DFT results

formula, symmetry, case, method, remark, result, experiment
Zn3BeO4, I-42m, (110) surface, r2SCAN+rVV10, -, surface energy 1.4 J m⁻², -
Ca2Ga2GeO7, "P2_1, #4", -, HSE06, -, calculated smallest direct gap 5.11 eV; calculated band gap in the presence of spin-orbit coupling 5.00 eV; volumetric mass density 4.12 g/cm^3; energy above the convex hull of competing phases 23 meV/atom, -
LiMgGaF6, "P4_2nm, #102", "gap: HSE06, wavelength: 589, thickness: 500", "an independent-particle absorption spectrum (r2SCAN+rVV10, shifted to HSE06's gap)", -, calculated optical absorption edge minus bandgap 0.36 eV; RI at 589 nm 1.42; birefringence Δn at 589 nm 0.019, -
pyrite-type CdS2, Pa-3, -, r2SCAN+rVV10, -, net magnetization 0.0 μB/atom, -
BaVTeO6, "P-31c, #163", -, r²SCAN, -, Wulff shape flatness 1, -
In7BSe20, "Cm, #8", -, r2SCAN+rVV10, -, net magnetization 0.0 μB/atom, -
LuMoO4, C2/c, -, r2SCAN+rVV10, -, largest atomic magnetic moment 0.46 μ_B; magnetization 0.00 T; FM stabilisation energy against the most favourable competing order -2 meV per magnetic atom, -
Be8PbSn7As12P4, "P1, #1", -, r2SCANh, -, formation enthalpy -0.3 eV per atom, -
AgAlO2, Pna21, -, QSGW with the vertex, -, "vertex-corrected QSGW band gap 3.84 eV; minimum vertical gap E_g,dir at the vertex-corrected QSGW level 4.11 eV", band gap 2.95 eV (orthorhombic β)
MgCd3Te4, "P-43m, #215", -, G0W0 with the Wannier-Mott model (from r2SCAN), with the binding by the Wannier-Mott model, calculated G0W0+BSE optical gap 2.29 eV; lowest zero-momentum exciton energy E_X (G0W0/BSE) 2.29 eV, -
Ac4AsTe3, "Cmmm, #65", -, r²SCAN, -, volumetric mass density 7.73 g/cm^3; energy above the convex hull of competing phases 2 meV/atom; cohesive energy 4.78 eV per atom; density of states at the Fermi energy 0.48 per eV per atom, -
Cs2TeO4, "Pnma, #62", -, r²SCAN, -, formation enthalpy -1.5 eV per atom, -
BaAg2GeS4, "I222, #23", -, r²SCAN, -, volumetric mass density 4.81 g/cm^3; cohesive energy 3.87 eV per atom, "BaAg2GeS4 (tetragonal, I-42m): density 4.898 g/cm³ (calculated from X-ray cell)"
Sr8Sb5I, "I-4, #82", -, r2SCAN+rVV10, -, calculated smallest direct gap 1.60 eV, -
InV3O9, C2/c, -, r²SCAN, -, K_0 33 GPa, -
La3Pd4Ga4 (114) surface, "Immm, #71", -, r²SCAN, -, work function 3.6 eV, -